## MgZrPd (P-62m)
DFT-r2SCAN results
mean Bader effective charge QB of Mg: 1.48 e
mean Bader effective charge QB of Zr: 1.34 e
mean Bader effective charge QB of Pd: -2.82 e

## WMo2O6 (tungsten molybdenum oxide) (P4_2/mnm)
DFT-r2SCAN results
mean Mo spin magnetic moment including the spin polarization it induces: 2.65 Bohr magnetons

## Mg2Rh2As (magnesium rhodium arsenide) (P4/mbm)
DFT-r2SCAN results
ρλ figure of merit along the worst transport axis: 15.7 ×10⁻¹⁶ Ω m²

## K2Y2TeS6 (C2/m)
r2SCAN+rVV10 results
formation energy from the elements: -1.6 eV/atom

## La6RuGe2 (P-62m)
DFT-r2SCAN results
reflectivity for light of wavelength 450 nm: 54 %
reflectivity for light of wavelength 550 nm: 54 %
reflectivity for light of wavelength 633 nm: 53 %
reflectivity for light of wavelength 650 nm: 53 %

## NaAgHfCl6 (P-31c)
DFT-HSE06 results
calculated smallest direct band-gap energy Eg,dir: 4.51 eV
calculated SOC-corrected band gap: 4.39 eV
calculated smallest same-k valence-to-conduction gap with SOC: 4.45 eV

## Rb3PuO4(OH)2·H2O (P2_1/c)
DFT-r2SCAN results
shear modulus G: 11.0 GPa
Young's modulus of elasticity: 29.2 GPa
Poisson's ratio: 0.33
density: 4.71 g cm⁻³
bulk modulus of elasticity: 28.4 GPa
elastic anisotropy index Aᵁ: 0.21

## BaAgZn intermetallic (P6_3/mmc)
DFT-r2SCAN results
width of the photon-energy range with hyperbolic dispersion: 0.00 eV
mean imaginary dielectric constant ε₂ due to interband transitions at wavelengths of 800 to 2500 nm: 29

## CsNiNp2S4 (Cmcm)
DFT-r2SCAN results
closest Ni–S contact distance: 2.29 Å
closest Np–S contact distance: 2.71 Å
closest Cs–S contact distance: 3.42 Å

## Ag5Al3 (P1)
DFT-r2SCAN results
ρλ figure of merit along the worst transport axis: 14.0 ×10⁻¹⁶ Ω m²

## PtZr6Cl15 (platinum zirconium chloride) (Im-3m)
r2SCAN+rVV10 results
calculated SOC-corrected band gap: 0.00 eV

## Ba3Pd9SbP2 (P-3m1)
DFT-r2SCAN results
mean Bader effective charge QB of Ba: 1.33 e
mean Bader effective charge QB of Pd: -0.40 e
mean Bader effective charge QB of Sb: 0.04 e
mean Bader effective charge QB of P: -0.20 e

## ThFe5P3 (thorium iron phosphide) (Pnma)
DFT-r2SCAN results
DOS at EF with SOC: 0.49 per eV per atom

## YNiGa5 intermetallic (P4/mmm)
DFT-r2SCAN results
mean Bader effective charge QB of Y: 1.49 e
mean Bader effective charge QB of Ni: -0.57 e
mean Bader effective charge QB of Ga: -0.18 e

## LiGaVO4 (C2/m)
r2SCAN+U results
E_VBM − E_VBM(opposite spin): 1.51 eV
opposite-spin conduction band edge above the CBM: 0.63 eV

## Ta5Mn4Ru intermetallic (P4/mmm)
DFT-r2SCAN results
remark: metallic, and in good metals electrons carry most of the heat
bulk-to-shear modulus ratio: 2.06
vl: 5.51 km s⁻¹
shear sound velocity: 2.99 km s⁻¹
average sound velocity: 3.34 km s⁻¹
Debye temperature θD: 408 K
lower limit of lattice thermal conductivity: 1.1 W/(m·K)

## LiNpF4 (lithium neptunium fluoride) (C2/c)
DFT-r2SCAN results
calculated band-gap energy: 2.0 eV

## Mg2Rh2In3 (C2/m)
DFT-r2SCAN results
single-crystal elastic constant C46: 8.6 GPa

## Ba3Bi2S7 (barium bismuth sulfide) (C2/m)
r2SCAN+rVV10 results
pressure derivative of the band gap: -31.0 meV/GPa
calculated derivative of the band gap with respect to ln V: 1.12 eV
calculated rate of change of the minimum vertical gap with the natural logarithm of volume: 1.74 eV
bulk modulus of elasticity: 36.0 GPa

## SrScPd intermetallic (P4/nmm)
DFT-r2SCAN results
mean atomic volume: 28 Å³ per atom

## Ba4Ga2O7 (barium gallium oxide) (P2_1/c)
r2SCAN shifted to the HSE06 gap results
refractive index at 589 nm at 35° to the c axis: 1.90
real part of the refractive index at 589 nm with the electric field 26° off the a axis: 1.90
refractive index for 589 nm light polarised parallel to the b-axis: 1.91

## La3Ag2Zn2Si4 (lanthanum silver zinc silicide) (Immm)
DFT-r2SCAN results
5d-projected local density of states at the Fermi level per eV per lanthanum atom: 0.86
4f-projected local density of states at the Fermi level per eV per lanthanum atom: 0.066
4d-projected local density of states at the Fermi level per eV per silver atom: 0.073
3d-projected local density of states at the Fermi level per eV per zinc atom: 0.014
3p-projected local density of states at the Fermi level per eV per silicon atom: 0.23

## Rb2KNpO5 (Immm)
DFT-r2SCAN results
effective mass of holes in the b direction: 3.0 m0
hole effective mass along the a axis: 3.9 m0
hole effective mass along the c axis: 4.8 m0

## Ba6PTe2I3 (C2/m)
r2SCAN+rVV10 results
mean Bader effective charge QB of Ba: 1.29 e
mean Bader effective charge QB of P: -2.01 e
mean Bader effective charge QB of Te: -1.50 e
mean Bader effective charge QB of I: -0.92 e

## Ti3NbFe intermetallic (C2/m)
DFT-r2SCAN results
closest Ti–Fe contact distance: 2.53 Å
closest Ti–Nb contact distance: 2.81 Å

## AuAlS2 (gold aluminum sulfide) (C2/c)
DFT-HSE06 results
calculated band-gap energy: 1.5 eV

## columbite-type MnTa2O6
r2SCAN+U results
mean Bader basin volume V_Bader of Mn: 9.8 Å^3
mean Bader basin volume V_Bader of Ta: 9.3 Å^3
mean Bader basin volume V_Bader of O: 13.0 Å^3

## ordered Ge0.4375Si0.5625 (P1)
DFT-r2SCAN results
mean Bader effective charge QB of Ge: -0.21 e
mean Bader effective charge QB of Si: 0.16 e

## C8H14O8 (P-1)
r2SCAN+rVV10 results
electron effective mass at 8° from [1−1−1]: 8.8 m0
electron effective mass at 18° from [111]: 13 m0
electron effective mass at 13° from [01−1]: 48 m0

## ZrFeNiAl (F-43m)
DFT-r2SCAN results
mean atomic volume: 14 Å³ per atom

## Sc2CuIn3 intermetallic (Pmm2)
DFT-r2SCAN results
principal EFG component Vzz at the Cu site: 3.87 ×10²¹ V/m²
ηQ(Cu): 0.25
Cu quadrupolar coupling constant CQ (absolute value): 20.6 MHz
highest Cu NQR frequency: 10.4 MHz

## HfMoAs4 (hafnium molybdenum arsenide) (Cm)
DFT-r2SCAN results
ε″ (interband, 3 eV): 21
ε″ (interband, 5 eV): 14